one Ne atom on free-standing graphene with a ten-atom hole (two fused rings) whose 8 rim atoms each carry one H by transition-state theory on rev-vdW-DF2 on r2SCAN+rVV10 geometries (remark: not checked against measurements; rough, by a factor of ten or more; no tunnelling) => decadic logarithm of the sheet penetration rate (s⁻¹ per opening, from free gas at 1 bar, 25 °C) 6.3, decadic logarithm of the sheet penetration rate (s⁻¹ per opening, from free gas at 1 bar, 400 °C) 6.9
amorphous HfO2 with 6.7 OH per 100 Å² of surface, reaction O-H* + HfCpCl3 → O-HfCl3* + CpH (HfCpCl3 = trichloro(cyclopentadienyl)hafnium) at a full inhibitor layer of (dimethylamino)trimethylsilane (bound by SiMe3(NMe2) + H* → SiC3H9* + C2H7N; 2.5 per nm²), less one molecule per cell,, surface cell area 1.19 nm² by ωB97M-V//r2SCAN+rVV10 (remark: not checked against measurements; one patch of a glass that a learned potential made) => apparent barrier (transition state vs. separated reactants) -0.01 eV, activation energy from the adsorbed state 1.53 eV, TS energy on the inhibited surface relative to that on the uninhibited surface, each at its best site 1.13 eV, reaction energy to the adsorbed products, relative to the separated reactants -0.58 eV, reaction energy from the separated reactants to the separated products -0.36 eV
gas-phase dissociative electron attachment e⁻ + AlCl2(OSiMe3) → AlCl(OSiMe3) + Cl⁻ by ωB97M-V//ωB97X-D3(BJ) (remark: not checked against measurements) => thermodynamic threshold (T = 0 K) 1.53 eV
the gas-phase dissociative ionization e⁻ + Ga(GeH3)Cl2 → Ga(GeH3)Cl⁺ (rearranged) + Cl + 2 e⁻ by CCSD(T)//ωB97X-D3(BJ) (remark: not checked against measurements) => thermodynamic threshold (T = 0 K) 10.58 eV
TiCl4 on Si-terminated C54 TiSi2(111) with a preadsorbed chlorine density of 5.9 × 10¹⁴ atoms/cm², supercell area of 1.36 nm² by rev-vdW-DF2 (remark: the surface itself rearranges; the layer rearranges into a higher form than its reference, and a lower one may exist) => d_min(Ti–Si), adsorbate Ti to surface Si 2.47 Å, d_min(Cl–Si), adsorbate Cl to surface Si 2.19 Å, d_min(Cl–Ti), adsorbate Cl to surface Ti 2.51 Å, maximum Ti-Cl bond length within the adsorbate 2.67 Å
ZnInGaO4 (R3m), Sn on the In site (SnIn) by HSE => distance between Sn and its nearest neighbor O in the +1 charge state 2.09 Å, Δr(Sn) from the lattice site, q = +1 0.00 Å
one Mo atom on free-standing monolayer 1H-MoS2 with Nb in place of one Mo, TS for passing through the sheet by r2SCAN+rVV10 => absolute out-of-plane displacement from the sheet mid-plane 0.07 Å, electrons lost by Mo according to Bader charge analysis 0.98 e, μ_Mo (Hirshfeld) 0.04 Bohr magnetons, net spin moment 1 Bohr magnetons, nearest-neighbour Mo–S distance 2.32 Å, shortest Mo–Mo interatomic distance 2.37 Å
Si0.5Ge0.5(100)-(2×1), with one H on each dimer atom, etch step (*Si)SiH3 + *Ge-H → *Si + *Ge + SiH4(g) (SiH4 leaving, with a neighbour's H; once the site has reacted with 2 H2), at the Si that starts bonded to H at 1.48, H at 1.48, H at 1.49 and Si at 2.35 Å, whose 2.35 Å bond breaks, 1.22 nm² cell by rev-vdW-DF2//r2SCAN+rVV10 (remark: not checked against measurements; may include the relief of strain in an etched pit; one random arrangement of the alloy) => reaction energy (to the adsorbed products, before desorption) 0.84 eV
the gas-phase reaction HfCl4 + HOSiH2OSiH2OH → Hf(OSiH2OSiH2OH)Cl3 + HCl, second reactant: a molecular model of a pair of neighbouring silanols; surface modeled: silica by ωB97X-D3(BJ) (remark: the new group bends back onto the metal, which a surface may not allow) => ΔS of reaction at 1 bar and 298 K -36.5 J/(mol K), vibrational zero-point term in ΔrH -7.9 kJ/mol
formation of the SiCl(AsH3)⁺/Cl⁻ ion pair in electron collisions with free SiCl2(AsH3) molecules by r2SCAN-D4//ωB97X-D3(BJ) (remark: not checked against measurements) => thermodynamic threshold (T = 0 K) 7.29 eV
wurtzite-structure AlN containing 4.17 at.% gallium and 4.17 at.% yttrium relative to total cations, 0 GPa, Al44Ga2Y2N48 quasirandom supercell, single configuration by HSE (remark: the same calculation in r2SCAN+rVV10 missed its lab check) => ε∞ (E ⊥ c) 4.28, high-frequency relative permittivity ε∞ along c 4.44
Al(CH3)BrCl* dissociation to Al(CH3)Cl* + Br* on the Al3Sc(111) surface exposing both Al and Sc by rev-vdW-DF2 => r(Al···Br) of the scissile bond in the transition structure 3.38 Å, transition-state imaginary-mode wavenumber with immobile slab atoms, sign dropped 29 cm^-1, net Bader charge on the adsorbate in the activated complex -0.91 e, zero-point energy correction to the forward activation energy 0.00 eV
monocation [Fe(C2H3O2)(OH)(H2O)4]⁺ in water solution, octahedral, sextet, ligand bound by 1 carboxyl O; ligand, in any protonation state: acetate by ωB97M-V/SMD//B3LYP-D4 with no outer waters => Fe IAO atomic charge 1.91 e, intrinsic atomic orbital charge on the acetate ligand -0.69 e, average IAO charge per water ligand 0.09 e, hydroxide ligand IAO charge -0.58 e, partial charge on the most positive H atom from intrinsic atomic orbital analysis 0.443 e, spin population ρs(Fe) 4.32
amorphous 3:1:1 indium-gallium-zinc oxide, O atom (bonded to 4 In; 3.44 Å from the defect) at interstitial H (charge -1; as a hydroxyl; nearest metals In at 2.5 Å, In at 2.6 Å, In at 2.7 Å, Zn at 2.8 Å and In at 2.8 Å) by LAK on r2SCAN geometries (remark: such values missed their lab check; a learned potential made the glass; metals trap two of the electrons, and in HSE06 such forms are almost never as stable as charge +1; includes a lasting rearrangement of the glass) => ¹⁷O quadrupolar coupling constant C_Q 3.18 MHz
reaction RuCl2(CO)3(g) + e⁻ → RuCl(CO)3(g) + Cl⁻(g) by B2GP-PLYP-D3(BJ)//ωB97X-D3(BJ) (remark: not checked against measurements) => thermodynamic threshold (T = 0 K) -0.49 eV
amorphous Al2O3 with 7.2 OH per 100 Å² of surface, reaction O-H* + MoO2Cl2 → O-MoO2Cl* + HCl at a full inhibitor layer of aniline (bound by aniline + OH* → C6H6N* + H2O; 4.5 per nm²), surface cell area 1.11 nm² by rev-vdW-DF2//r2SCAN+rVV10 (remark: not checked against measurements; one patch of a glass that a learned potential made; the slab has a lower form) => reaction energy from the separated reactants to the separated products 0.93 eV
W (Im-3m), interstitial C at the coherent twin boundary on (112) by RPBE on r2SCAN geometries (remark: not checked against measurements; may not be converged with the cell's size) => minimum segregation energy over the fault sites (E_seg < 0 when bound) -1.851 eV
the gas-phase dissociation HCOOMe → CH3OCO + H, parent molecule: methyl formate by r2SCAN-D4//ωB97X-D3(BJ) (remark: not checked against measurements) => dissociation energy at 0 K 4.04 eV
amorphous 2:1:1 indium-gallium-zinc oxide, In atom (with a share of the trapped electrons; neighbours O at 2.18, 2.27, 2.27, 2.30 and 2.37 Å; nearest metal In at 3.07 Å; 2.76 Å from the defect) at interstitial H (charge -1; as a hydroxyl; nearest metals Ga at 2.5 Å, Ga at 2.6 Å, In at 2.8 Å, Ga at 3.1 Å and Ga at 3.1 Å) by r²SCAN (remark: not checked against measurements; a learned potential made the glass; it may ionize in a larger cell; metals trap two of the electrons, and in HSE06 such forms are almost never as stable as charge +1; includes a lasting rearrangement of the glass; without the cell's charged background, about 0.2 eV higher per unit of positive charge; with the core hole its sign may differ) => ΔEB(In 1s, initial state) with respect to the pristine-film In average 0.38 eV, initial-state indium 1s core-electron binding energy minus that of the same atom without the defect 0.07 eV
amorphous In-Ga-Zn oxide (In:Ga:Zn = 2:3:1), O atom (bonded to 2 Ga and 1 Zn; 2.83 Å from the defect) at interstitial H (charge +1; as a hydroxyl; nearest metals Ga at 2.4 Å, Ga at 2.5 Å, Ga at 2.8 Å, Ga at 2.8 Å and In at 3.2 Å) by r²SCAN (remark: not checked against measurements; a learned potential made the glass; without the cell's charged background, about 0.2 eV higher per unit of positive charge; with the core hole its sign may differ) => ΔEB(O 1s, initial state) with respect to the pristine-film O average 0.26 eV, initial-state oxygen 1s core-electron binding energy minus that of the same atom without the defect 0.18 eV
an adlayer of atomic Cl on Ni/Si-terminated NiSi(111), 1.16 nm² cell by r2SCAN+rVV10//rev-vdW-DF2 (remark: not checked against measurements) => average formation energy per adsorbed species at 0.9 per square nanometre, relative to Cl2 in the gas phase -2.67 eV, average formation energy per adsorbed species at 3.5 per square nanometre, relative to Cl2 in the gas phase -2.53 eV, average formation energy per adsorbed species at 5.2 per square nanometre, relative to Cl2 in the gas phase -2.39 eV, average formation energy per adsorbed species at 6.9 per square nanometre, relative to Cl2 in the gas phase -2.23 eV, average formation energy per adsorbed species at 8.6 per square nanometre, relative to Cl2 in the gas phase -2.06 eV, average formation energy per adsorbed species at 10.4 per square nanometre, relative to Cl2 in the gas phase -1.90 eV
gas-phase dissociative ionization e⁻ + SiMeCl → SiCl⁺ + CH3 + 2 e⁻ by r2SCAN-D4//ωB97X-D3(BJ) (remark: not checked against measurements) => thermodynamic threshold (T = 0 K) 10.37 eV
SiO on the (10-11) surface of ruthenium by rev-vdW-DF2 => d_min(O–Ru), adsorbate O to surface Ru 2.14 Å, d_min(Si–Ru), adsorbate Si to surface Ru 2.36 Å, d_O–Si of the adsorbed species 1.68 Å
surface reaction AlF(ads) → Al(ads) + F(ads) on Mo(110) by rev-vdW-DF2 (remark: this method puts whole depositions too far uphill) => energy change of the surface reaction, each species adsorbed on its own 0.67 eV
pair of neutral Sr and Ba atoms in vacuum, lowest-energy electronic state found by scalar-relativistic r2SCAN => HOMO energy at 3.75 Å -2.65 eV
Rh(211) surface with an ethylcyclopentadienyl adlayer, supercell area of 1.07 nm² by RPBE//rev-vdW-DF2 (remark: not checked against measurements; a forced packing, past saturation) => average formation energy per adsorbate at a coverage of 4.7 nm⁻², relative to gas-phase CH4 and H2 9.09 eV
clean GaN (11-20), reaction Si (adatom) + Ga (top layer) → Si (top layer) + Ga (adatom) (incorporation of an adatom), 1.14 nm² supercell by r2SCAN+rVV10 (remark: not checked against measurements) => reaction energy for incorporation (negative = exothermic) -2.15 eV
pair of neutral Na and Mg atoms in vacuum, lowest electronic state found, relative to the separated-atom limit by scalar-relativistic PBE0 (remark: not checked against measurements) => pair interaction energy at an interatomic distance of 2.4 Å 0.589 eV, pair interaction energy at an interatomic distance of 2.6 Å 0.210 eV, pair interaction energy at an interatomic distance of 2.8 Å -0.013 eV, pair interaction energy at an interatomic distance of 3 Å -0.131 eV
Si44N62H26 model of a-SiN:H with 20% hydrogen content, one CH4 molecule, at the saddle point of the hop through one cell's limiting aperture, a ring window of 6 Si and 6 N atoms, centered 0.89 Å from the closest atom of the undeformed glass, nearest contact H–N 1.86 Å by r2SCAN+rVV10 (remark: the glass is a bond-switching model) => atoms-in-molecules (AIM) net molecular charge -0.04 e, max. bond length (molecule) 1.099 Å, greatest distance moved by any atom of the glass 1.50 Å, E_strain (glass) 2.38 eV
HfO2:(Y,Ta) in the polar Pca2₁ phase, on 6.25% and 6.25% of cation sites respectively, ε_biax = 0%, (001) film, one Hf28Y2Ta2O64 SQS, monodomain, axes: 1 long, 3 along P (P = 0 in fluorite) by LDA (remark: not checked against measurements) => C44 94 GPa, C55 98 GPa, C66 140 GPa
ordered Hf0.5Zr0.5O2 (Pc), Pt on the Hf site (PtHf), total spin moment of 1 μB in the -5 charge state and 0 μB in the -6 charge state by HISS (remark: it has rearranged away from the named sites; one charge is never the lowest (negative U); an unsure charge correction; this method missed its lab check) => transition level (5-/6-) above Ev 4.97 eV, transition level (5-/6-) below Ec 1.52 eV
hydrated C3H6NO2⁻ ion in solution, singlet; ligand, in any protonation state: L-alaninate by ωB97M-V/SMD//B3LYP-D4 with no outer waters => HOMO energy -9.095 eV, lowest virtual orbital energy εL (possibly a diffuse state) 1.220 eV, gas-to-solution transfer energy (continuum solvent model) -305.9 kJ/mol, electric dipole moment with respect to the center of mass 9.44 D